{"compound": "B-substituted wurtzite GaN (16.7% cation-site substitution)", "system": "(0001) layer under equibiaxial strain of -1%, one Ga₄₀B₈N₄₈ special quasi-random cell, domain-wall-free polarity inversion through the h-BN-like layered structure", "method": "r2SCAN+rVV10", "remark": "this method missed its lab check; real films switch at far lower fields", "Ec,int from the path's maximum slope, forward direction [MV/cm]": 40.9, "theoretical intrinsic coercivity from the steepest slope of the polarization-reversal path, backward [MV/cm]": 38.8}
{"compound": "wurtzite-structure ZnO containing 8.33 at.% sodium and 8.33 at.% gallium relative to total cations", "system": "zero external stress, random alloy modelled by one Zn₄₀Na₄Ga₄O₄₈ SQS", "method": "DFT-r2SCAN", "remark": "not checked against measurements", "cell length a [angstrom]": 3.259, "c-axis length [angstrom]": 5.228}
{"compound": "interstitial O in amorphous In-Zn oxide (In:Zn = 5:1)", "system": "at a site where it rests at charge 0 as a peroxide ion, with O bonded to In at 2.24 Å, In at 2.26 Å, In at 2.48 Å, and O bonded to Zn at 1.99 Å, In at 2.16 Å, In at 2.47 Å", "method": "DFT-HSE06", "remark": "a learned potential made the glass; not checked against measurements, and a related check on crystals missed; a single hole may be bound too weakly; one site in one model; a lower form of another sort isn't counted", "(0/-) CTL below the CBM [eV]": 0.00, "(-/2-) CTL below the CBM [eV]": 1.12, "acceptor ionization energy (0/-) [eV]": 1.89, "(-/2-) CTL above the VBM [eV]": 0.77}
{"compound": "amorphous HfO₂ bearing 6.7 OH groups per square nanometer", "system": "O atom (in CHO2; bonded to C, and to Hf of the surface; one of 2 alike) of reacted HCOOH (split into CHO2 (on Hf) and H (on O)), at a coverage of 0.84/nm²", "method": "PBEsol ΔSCF on r2SCAN+rVV10 geometries", "remark": "not checked against measurements; one small patch, and a learned potential made the glass; other products may be lower", "O 1s core-level shift with respect to C-bound O in gaseous HCOOH [eV]": -2.58}
{"compound": "Si(110) slab with H atoms on the remaining surface sites", "system": "band of the antisymmetric B-H stretch of BH2 bonded to Si (one mode per cell) at the reacting site after the step BH3(g) → BH2* + H* (at two bonded surface atoms (bare Si and bare Si)), A_cell = 1.3 nm²", "method": "rev-vdW-DF2", "remark": "the product may have lower forms", "d_avg of the bonds involved in the stretching mode [angstrom]": 1.199}
{"compound": "MgO", "system": "Pd interstitial", "method": "DFT-HSE06", "remark": "a lower state may be missing; this method missed its lab check on levels", "zero-phonon energy for electron capture at a centre of charge +1 [eV]": 3.51, "relaxation energy for electron capture in charge state +1 [eV]": 1.27, "average phonon energy for electron capture in charge state +1 [meV]": 69, "lower bound to the Huang-Rhys S factor for electron capture at a centre in charge state +1": 18.3, "classical NMP barrier (e⁻ capture, initial charge state +1) [eV]": 0.99, "emission peak energy for radiative electron capture in charge state +1 [eV]": 2.24}
{"compound": "freestanding (111)-oriented nonpolar Pbcn ZrO₂ thin film with a thickness of 5 cation layers", "system": "indices for (a, b, c) = (5.0, 5.6, 5.2) Å, 4 H₂O(ads) per 48 Å² on each side", "method": "r2SCAN+rVV10", "remark": "not checked against measurements; the Pbcn crystal isn't quite a minimum", "separation of cation layers 1 and 2 (layer 1 outermost, mean of the two faces) [angstrom]": 3.057, "separation of cation layers 2 and 3 (layer 1 outermost, mean of the two faces) [angstrom]": 3.056}
{"compound": "W-containing Σ7 (0001) CSL twist boundary in hcp Ru", "system": "on Ru sites, solute coverage 2.26 atoms/nm²", "method": "PBEsol + Landauer transport", "remark": "the same calculation in r2SCAN missed its lab check on pure metals' clean boundaries; may not be converged", "impurity-induced excess boundary resistance (resistance × area) [fΩ m²]": 0.056, "specific resistance [fΩ m²]": 0.681, "average probability of electron reflection [%]": 53.3, "areal Landauer conductance [×10¹⁵ S/m²]": 0.7826}
{"compound": "gas-phase reaction Cu(hfac)(CNMe) → Cu(hfac) + CNMe", "system": "CNMe: methyl isocyanide, hfac: hexafluoroacetylacetonato", "method": "a collision-limit estimate on CCSD(T)//PBE0-D3(BJ)", "remark": "not checked against measurements", "upper-bound log10 k(p→∞) at 200 °C, with k in s⁻¹": -4.4, "upper-bound log10 k(p→∞) at 300 °C, with k in s⁻¹": -0.6, "upper-bound log10 k(p→∞) at 400 °C, with k in s⁻¹": 2.0}
{"compound": "dissociation of adsorbed Al(CH₃)₃ into adsorbed Al(CH₃)₂ and CH₃ on Al-terminated θ-CuAl₂(001) with 1.6 preadsorbed acetylacetonate ligands per nm²", "system": "1.83 nm² cell, acac: acetylacetonate", "method": "harmonic transition-state theory on rev-vdW-DF2", "remark": "this method missed its lab check on clean surfaces' barriers; may be too fast, as any rise to the separated fragments isn't counted", "log₁₀ of the reaction probability per gas-surface collision at 300 °C, without blocking by the layer": -0.4}
{"compound": "dissociative electron attachment to gas-phase AuCl(NH₃) yielding Cl⁻ and Au(NH₃)", "method": "r2SCAN-D4//ωB97X-D3(BJ)", "remark": "not checked against measurements", "thermodynamic threshold energy at 0 K [eV]": 0.84}
{"compound": "SiC", "space_group": "P63mc", "system": "Pb on Si's site at the double Shockley stacking fault (6,2) on (0001), 4H polytype, Zhdanov numbers counted towards the Si face, charge 0, relative to its hexagonal site in the bulk", "method": "r2SCAN (VASP)", "remark": "not checked against measurements", "site energy E_site in cubic (ABC) stacking at a distance of 0.9 Å from the central plane of the fault in the anion-face direction [eV]": 0.046, "site energy ΔE in a cubic stacking environment, 1.6 Å from the centre of the planar defect towards the cation-terminated face [eV]": 0.045, "site energy E_site in cubic (ABC) stacking at a distance of 3.5 Å from the central plane of the fault in the anion-face direction [eV]": 0.048, "site energy ΔE in a cubic stacking environment, 4.1 Å from the centre of the planar defect towards the cation-terminated face [eV]": 0.053, "site energy ΔE in a cubic stacking environment, 14.2 Å from the centre of the planar defect towards the cation-terminated face [eV]": 0.092}
{"compound": "V_O in a-In-Ga-Zn-O (In:Ga:Zn = 1:2:1)", "system": "171-atom supercell, sample 8", "method": "HSE06 (relaxed in HSE06)", "remark": "a learned potential made the glass; not checked against measurements; the highest saddle's energy is only estimated; corrected for the glass's own relaxation", "long-range migration barrier from the lowest-energy site, charge state +2 [eV]": 1.34}
{"compound": "CH₃C(ads) → CH₃(ads) + C(ads) on Rh(111)", "method": "rev-vdW-DF2", "remark": "this method missed its lab check", "Ea from the adsorbed reactant [eV]": 1.69}
{"compound": "aqueous cleavage of the Hf-O bond of Hf(OH)3-OZr(OH)3 (a cluster model of doped or mixed HfO2) by F⁻", "system": "explicit solvation by 3 further H2O, 1 mol dm⁻³ etchant, mechanism in which the metal first coordinates the new ligand", "method": "ωB97M-V/SMD//B3LYP-D4", "remark": "this method missed its lab check; the metal has fewer neighbors than in many solids, so may react far more easily than its film; the metal may hold too few waters; ωB97M-V's barriers on metals are below measured ones; forms with a further bridge, which can be much lower, were left out", "largest free energy barrier at 25 °C measured from the reactants or any preceding minimum [kJ/mol]": 60.9, "log₁₀(k_TST/s⁻¹) per bond (25 °C, [etchant] = 1 M)": 2.1}
{"compound": "gas-phase dissociative ionization e⁻ + Al(vinyl)2 → Al(vinyl) + C2H3⁺ + 2 e⁻", "method": "PBE0-D3(BJ)//ωB97X-D3(BJ)", "remark": "not checked against measurements", "thermodynamic threshold energy at 0 K [eV]": 11.02}
{"compound": "*POF₃ → *PF₃ + *O over Mo(110)", "method": "optB88-vdW//rev-vdW-DF2", "remark": "the same calculation in rev-vdW-DF2 missed its lab check", "Ea from the adsorbed reactant [eV]": 0.05, "saddle-point energy with respect to the gaseous reactant [eV]": -1.74}
{"compound": "amorphous SiO₂ surface bearing 4.1 OH groups per nm²", "system": "reaction O-H* + SiH(NMe2)3 → O-SiH(NMe2)2* + HNMe2 (SiH(NMe2)3 = tris(dimethylamino)silane) at a full inhibitor layer of (dimethylamino)trimethylsilane (bound by SiMe3(NMe2) + H* → SiC3H9* + C2H7N; 2.8 per nm²), less one molecule per cell,, surface cell area 1.45 nm², p = 10 Pa", "method": "transition-state theory on ωB97M-V//r2SCAN+rVV10", "remark": "not checked against measurements; a higher saddle may lie on the way; an unconfirmed saddle; one patch of a glass that a learned potential made; the by-product is still bonded; the slab has a lower form; with estimated vibrations", "log10(k_rev/s⁻¹) at 250 °C": 7.4}
{"compound": "amorphous In-Ga-Zn oxide (In:Ga:Zn = 10:1:1)", "system": "Zn atom (bonded to 4 O; 3.23 Å from the defect) at interstitial H (charge +1; as a hydroxyl; nearest metals In at 2.6 Å, In at 2.6 Å, Ga at 2.7 Å, In at 3.1 Å and Zn at 3.2 Å)", "method": "HSE06 on r2SCAN geometries", "remark": "such values missed their lab check; a learned potential made the glass; the sign means little, as η is near 1", "⁶⁷Zn quadrupole coupling C_Q (eQV_zz/h) [MHz]": 17.3}
{"compound": "the aqueous equilibrium [AuCl(H2O)] ⇌ [AuCl(OH)]⁻ + H⁺", "method": "r2SCAN-D4/SMD//B3LYP-D4 with 12 explicit outer waters", "remark": "the same calculation in ωB97M-V/SMD missed its lab check; the method's mean absolute error on like measurements is 2.6 log units", "−log₁₀ Ka (T = 25 °C)": 5.0}
{"compound": "Ga₂O₃ (amorphous)", "system": "O atom (neighbours Ga at 1.86 Å (which has 4 O), Ga at 1.87 Å (5 O), Ga at 1.93 Å (5 O)), non-defective cell, melt-quench realization 4, spectrum broadened by 1 eV, photon energies calibrated using the experimental ZnO peak", "method": "r2SCAN with half a core hole", "remark": "such values missed their lab check; a learned potential made the glass", "photon energy at which the O K-edge absorption cross section first reaches 0.25 Mb [eV]": 532.97, "absorption-weighted mean photon energy ⟨E⟩ at the O K edge from 528 to 548 eV [eV]": 539.35, "location of the 1st of 2 maxima in the O K-edge absorption cross-section [eV]": 534.7, "position of the 2nd of 2 oxygen K-edge absorption peaks [eV]": 541.0}
{"compound": "cubic BAs", "space_group": "F-43m", "system": "Si on As's site", "method": "r2SCAN with HSE06 band edges + a hydrogenic model with r2SCAN's band mass", "remark": "this method missed its lab check", "acceptor ionization energy (0/-) [eV]": 0.07, "(0/-) CTL below the CBM [eV]": 1.76}
{"compound": "gas-phase reaction Hf(NEt2)(OMe)3 → HfH(OMe)3 + EtN=CHMe", "method": "ωB97M-V//PBE0-D3(BJ)", "remark": "not checked against measurements; the saddle lies below the separated products", "ΔH‡_298K for a single step [kJ/mol]": 159.7, "single-step barrier height in Gibbs free energy at 298 K and 1 bar [kJ/mol]": 167, "single-step barrier height in Gibbs free energy at 500 K and 1 bar [kJ/mol]": 169, "single-step barrier height in Gibbs free energy at 700 K and 1 bar [kJ/mol]": 171}
{"compound": "amorphous In-Ga-Zn-O (In:Ga:Zn = 1:4:1)", "system": "Ga atom (neighbours O at 1.87, 1.94, 1.94, 1.97, 2.14 and 2.32 Å; nearest metal Ga at 2.90 Å; 4.03 Å from the defect) at interstitial H (charge 0; as a hydroxyl; nearest metals Ga at 2.1 Å, Ga at 2.4 Å, Zn at 2.4 Å, Ga at 2.6 Å and Ga at 3.3 Å)", "method": "DFT-r2SCAN", "remark": "a learned potential made the glass; it may ionize in a larger cell; this form is never the stable one in HSE06", "s-like net spin within the atom's PAW radius [electrons]": 0.004, "p component of the local spin magnetization in the PAW sphere [electrons]": 0.002, "local d spin magnetization in the PAW sphere [electrons]": 0.000}
{"compound": "Al(Me-amd) adsorbed on Ni(111)", "system": "Me-amd: N,N'-dimethylacetamidinate", "method": "optB88-vdW//rev-vdW-DF2", "remark": "the same calculation in rev-vdW-DF2 missed its lab check", "E_form using solid Al and CH₄, NH₃ and H₂ gases as references [eV]": 1.46}
{"compound": "Ta/N co-substituted tetragonal ZrO₂ of space group P42/nmc, with Ta on 3.12% of cation sites and N on 1.56% of anion sites", "system": "zero external stress, random alloy modelled by one Zr₃₁TaO₆₃N SQS", "method": "r2SCAN+rVV10", "remark": "not checked against measurements", "shortest lattice parameter of the pseudocubic cell [angstrom]": 5.080, "intermediate axis length of the pseudocubic unit cell [angstrom]": 5.080, "pseudocubic long-axis length [angstrom]": 5.203}
{"compound": "Hf₀.₅Zr₀.₅O₂:Si (Pca2₁, Si on 6.25% of cation sites)", "system": "epitaxially strained to the (001) plane of the polar phase at -1% biaxial strain, in its own lowest-energy orientation, single Hf₁₅Zr₁₅Si₂O₆₄ SQS", "method": "DFT-r2SCAN", "remark": "not checked against measurements", "shortest lattice parameter of the pseudocubic cell [angstrom]": 4.984, "intermediate axis length of the pseudocubic unit cell [angstrom]": 5.054, "pseudocubic long-axis length [angstrom]": 5.267}
{"compound": "amorphous InGaZnO4 (cooled at 270 K/ps)", "system": "O atom (bonded to 1 In, 1 Ga and 1 Zn; 3.67 Å from the defect) at interstitial H (charge -1; as a hydroxyl; nearest metals Ga at 2.4 Å, In at 2.5 Å, Zn at 2.5 Å, In at 2.8 Å and In at 2.8 Å)", "method": "DFT-r2SCAN", "remark": "not checked against measurements; a learned potential made the glass; metals trap two of the electrons, and in HSE06 such forms are almost never as stable as charge +1; includes a lasting rearrangement of the glass; without the cell's charged background, about 0.2 eV higher per unit of positive charge; with the core hole its sign may differ", "initial-state chemical shift of the O 1s binding energy from its mean in the defect-free film [eV]": 0.26, "initial-state ΔBE(O 1s) vs. the same atom without the defect [eV]": -0.01}
{"compound": "reaction Al(CH3CH(CH2)CH3)3(g) + RhH(PF3)4(g) → RhAl(s) + 3 CH3C(CH2)CH3(g) + 4 PF3(g) + 2 H2(g)", "method": "ωB97M(2) with measured sublimation enthalpies and rev-vdW-DF2's formation energy of the solid", "remark": "the same calculation in ωB97M-V missed its lab check", "ΔHr at 298 K [eV]": 2.04}
{"compound": "V_O-2H complex in a-InGaZnO with In:Ga:Zn = 1:3:6", "system": "mean of the values at the individual sites", "method": "HSE06 + transition-state theory with r2SCAN prefactors", "remark": "a learned potential made the glass; not checked against measurements", "base-10 logarithm of the transition-state-theory rate (per second) of the lowest-barrier H hop between metal neighbors, q = 0, 100 °C": 2.7, "base-10 logarithm of the transition-state-theory rate (per second) of the lowest-barrier H hop between metal neighbors, q = 0, 250 °C": 5.7, "base-10 logarithm of the transition-state-theory rate (per second) of the lowest-barrier H hop between metal neighbors, q = 0, 400 °C": 7.4}
{"compound": "intact O₂ molecule in the interstitial space of amorphous In–Ga–Zn oxide (In/Ga/Zn = 3/2/1)", "system": "site next to a void, relaxing at q = 0 to triplet O₂ with no O–metal bonds", "method": "HISS", "remark": "a learned potential made the glass; not checked against measurements, and a related check on crystals missed; one site in one model", "(0/2-) CTL below the CBM [eV]": 0.66, "(0/-) CTL below the CBM [eV]": 1.03, "(-/2-) CTL below the CBM [eV]": 0.28}
{"compound": "gaseous SiCl2(SH)⁻", "system": "singlet, anion of: dichloro(sulfanyl)silicon", "method": "ωB97X-D3(BJ)", "Si–Cl interatomic distance (central atom to ligand) [angstrom]": 2.196, "Si-S internuclear distance [angstrom]": 2.228, "Cl–Si–Cl angle [deg]": 96, "θ(Cl–Si–S) [deg]": 98}